Calculated properties

At the r2SCAN on r2SCAN+rVV10 geometries level, a surface O atom (bonded to H and 2 Al, and to Co of the adsorbate; donating 2 H bonds to O; level with the adsorbate-free surface's top heavy atom) beside the adsorbed product of the step O-H* + CoCp(CO)2 → O-Co(CO)2* + CpH on α-Al2O3 (0001) (hydroxylated, bridging OH: 15.3 nm⁻²) (θ = 0.73 nm⁻²) (remark: the product may have lower forms) shows a Bader charge of O (ground state) of -1.42 e and a Bader charge of O (with the core hole, counting its charge) of -0.91 e.
According to HSE06-D3(BJ)//r2SCAN+rVV10, the ligand transfer F* + ZrCl4 → Cl* + ZrFCl3, which hands Cl to a top Si atom (originally bonded to 3 O and 1 F) on α-cristobalite SiO2(101) with 4.9 F atoms per nm² (1.63 nm² surface cell) (remark: r2SCAN+rVV10 missed its lab check on barriers; a higher saddle may lie on the way) has an activation barrier (from the adsorbed state) of 1.04 eV, a transition-state energy (relative to the separated reactants) of 0.52 eV, a reverse barrier (from the adsorbed products) of 0.77 eV and an overall barrier (largest rise from any state to a later one, desorption included) of 1.04 eV.
At the RPBE on rescaled r2SCAN geometries level, a free-standing 0.42 nm thick (01-12) film of Pt2Al3 (P-3m1) (6 atomic layers) shows a density of states at the Fermi level of 0.464 states/(eV atom).
At the LAK on r2SCAN geometries level, an O atom (bonded to 1 In and 2 Ga; 2.86 Å from the defect) at an O vacancy with one H 3.4 Å away (charge -1; as H on metal; the missing O was bonded to 2 In, 1 Ga and 1 Zn; the metals nearest to the vacant site are In at 1.5 Å, In at 1.8 Å, In at 2.6 Å, In at 2.8 Å and Ga at 3.4 Å) in amorphous indium gallium zinc oxide with an atomic ratio of In:Ga:Zn = 2:3:1 (remark: such values missed their lab check; a learned potential made the glass; metals trap two of the electrons, and in HSE06 such forms are almost never as stable as charge +1) shows a quadrupole coupling C_Q of ¹⁷O of 4.24 MHz.
According to RPBE on r2SCAN geometries, Nb on Ti's site in amorphous Ti38B25N37 (mean over sites) (remark: not checked against measurements; a learned potential made the glass) has a substitution energy (against bulk Nb and bulk Ti) of 1.03 eV.
At the harmonic transition-state theory on rev-vdW-DF2 level, the splitting of surface-bound AlH(CH3)2 into surface-bound Al(CH3)2 and H on the Al/Rh-terminated (110) face of RhAl already carrying 15.8 adsorbed rhodium atoms per square nanometer (surface cell area 1.01 nm²) (remark: this method missed its lab check on clean surfaces' barriers) shows a log10 of the reaction probability per collision from the gas (300 °C) of 0.0.
According to PBEsol on HSE06 geometries, Mg on In's site next to a vacancy of P in zinc-blende InP (F-43m) (charge +1, spin 1/2, about C3v symmetry, nucleus: In with 4 P at 2.55 to 2.59 Å, 4.03 Å from the atom with the most spin, mean of 3 alike) (remark: this charge is never the stable one; the isotropic part lacks core polarization) has an isotropic ¹¹⁵In hyperfine coupling a of 29.3 MHz and an axial ¹¹⁵In hyperfine coupling b (A∥ = a + 2b) of 2.69 MHz.
At the r2SCAN + T-matrix and Boltzmann transport level, a Gd substitutional on In (GdIn) in cubic indium arsenide (F-43m) (uncharged) (remark: this method missed its lab check; the host's gap nearly or wholly closes in this functional) shows a threshold defect concentration (lowering the lattice thermal conductivity at 300 K by 10%) of 4.7e+18 cm⁻³ and a threshold defect concentration (lowering the lattice thermal conductivity at 300 K by 50%) of 1.1e+20 cm⁻³.
At the r2SCAN molecular dynamics level, one impact of a neutral 5 eV F atom on Si(100)-(2×1), with one Br on each dimer atom (incident along the normal, on a line that passes 0.93 Å from Br 2.1 Å above the top and 0.70 Å from Si at the top, slab at 0 K) (remark: not checked against measurements; one trajectory, not a mean) shows a number of the slab's bonds left broken of 0.00.
According to RPBE//r2SCAN+rVV10, the etch step H(g) → H (on its neighbour Si), with the surface's Ge-Si parted (the first reaction of H• near the Ge-Si back bond of (*Si)2(*SiH)GeH) on Si0.5Ge0.5(100)-(2×1), with one H on each dimer atom (near the site: one Si atom starts bonded to Si at 2.35, Ge at 2.38, Ge at 2.40, Ge at 2.41 Å, 1.22 nm² cell) (remark: not checked against measurements; its electronic state is in doubt; one random arrangement of the alloy) has a reaction energy (from the separated reactants to the product) of -1.11 eV.
According to RPBE//rev-vdW-DF2, the reaction AlI3* → AlI2* + I* on Al-terminated Al3Ti(110) precovered with 6.4 I per nm² (1.4 nm² cell) (remark: the layer has a lower arrangement that the search missed; the surface itself rearranges; the layer rearranges into a higher form than its reference, and a lower one may exist; only an estimate, as no saddle converged) has an energy of the transition state relative to the gas-phase reactant of 3.64 eV and an energy of the transition state less that on the clean surface, both relative to the gas of 4.99 eV.
According to binary-encounter-Bethe (BEB) theory on Hartree-Fock orbitals with an ωB97M-V threshold, gaseous Sc(NMe2)2(OH) (name: bis(dimethylamido)(hydroxo)scandium) (remark: not checked against measurements) has a total electron-impact ionization cross section at 8 eV of 0.0562 Å², a total electron-impact ionization cross section at 10 eV of 0.651 Å², a total electron-impact ionization cross section at 12 eV of 1.39 Å², a total electron-impact ionization cross section at 15 eV of 3.22 Å², a total electron-impact ionization cross section at 20 eV of 7.56 Å² and a total electron-impact ionization cross section at 30 eV of 14.1 Å².
At the harmonic transition-state theory on rev-vdW-DF2 level, CH3NH2* → CH3NH* + H* on η2-CuAl(001) (Al/Cu-terminated, axis convention b < c < a) (remark: this method missed its lab check on barriers) shows a log10 of the forward rate constant in s⁻¹ (200 °C) of 4.6, a log10 of the forward rate constant in s⁻¹ (300 °C) of 6.1, a log10 of the forward rate constant in s⁻¹ (400 °C) of 7.1, a log10 of the backward rate constant in s⁻¹ (300 °C, per site at unit coverages) of 3.4 and a log10 of the reaction probability per collision from the gas (300 °C) of -0.1.
At the DD-PBE0 on HSE06 geometries level, Ti on Y's site in cubic Y2O3 (Ia-3) (charge +2, spin 1/2, on the Y site with 6 O at a mean 2.28 Å, about C1 symmetry, nucleus: Y with 6 O at 2.21 to 2.40 Å, 2.25 Å from the atom with the most spin) shows a net spin on the atom (in its Voronoi cell) of -0.012 electrons.
At the level of a mean-field microkinetic model on RPBE//rev-vdW-DF2 (worse than guessing on published processes), thermal ALD of RuAl on Al/Ru-terminated RuAl(110) from Ru(acac)3, then AlH3(N(CH3)3) (doses: 10 Pa for 2 s then 100 Pa for 10 s, with 5 s purges, acac: acetylacetonate) (remark: this model missed its lab check; the precursor already loosens a ligand as it lands; the model has no sink for the precursor's carbon, so any that stays limits growth; the cycles deposit an excess of the co-reactant's metal, with solid Al4C3 favoured; the co-reactant alone keeps depositing its own metal) shows a net Al growth per cycle (200 °C) of 300000 atoms/nm² and a net Ru growth per cycle (200 °C) of 0.00 atoms/nm².
At the r2SCAN+rVV10 level, the reaction Si-O + HCl → Si-Cl + H-O of one molecule with one Si-O bond in amorphous Si4O5N2 (at one 1.62 Å bond picked as typical, with the attacked Si bonded to 3 O and 1 N, and the leaving O to 2 Si at an angle of 124° to the bond) (remark: this method missed its lab check on reaction energies; a learned potential made the glass; the attacked bond doesn't fully break) shows a free energy of reaction (each gas at 1 bar, 25 °C) of 2.14 eV, a free energy of reaction (each gas at 1 bar, 400 °C) of 2.73 eV and a free energy of reaction (each gas at 1 bar, 900 °C) of 3.49 eV.